Calculated properties

| Formula | System | Functional | Remark | Free-surface segregation energy from an interstitial site in bulk W (negative if bound), solute on the TiN fracture surface [eV] |
|---|---|---|---|---|
| H segregated to the coincidence interface between W(001) and TiN(001) | areal solute density 1/0.80 nm⁻², commensurate 8:9 surface cells, θ = 45°, ε(TiN) = -0.2%, -0.2% | r2SCAN | not checked against measurements; an idealized interface, with no sites tried inside the TiN | -0.72 |